DFT results

InSc2AlN4 (P-4m2) | PBE | theoretical band gap 1.70 eV
WMoO6 (Imma), at 1.5 GPa | HSE06@PBE | theoretical band gap 1.80 eV
cubic GaAs, (001)-plane biaxial strain: +2%, cell clamped out of plane | r2SCAN | theoretical band gap 0.55 eV; vs experimental value: unstrained GaAs (sphalerite, F-43m): band gap = 1.43 eV (at Γ)
ordered Cd0.75Zn0.25Te (Pm) | GLLB-SC | theoretical band gap 1.36 eV
TaWSe2S2, atomically thin sheet | LDA | theoretical band gap 0.00 eV
Mg2Pb (Fm-3m), -3% axial strain in the [001] direction | PBEsol | theoretical band gap 0.00 eV
BiSbSe2Te, atomically thin sheet, uniaxially strained by +1% along a shortest lattice vector | PBEsol | theoretical band gap 0.78 eV
ordered Ge0.75Si0.25 (P6_3mc) | HSE06 | theoretical band gap 0.66 eV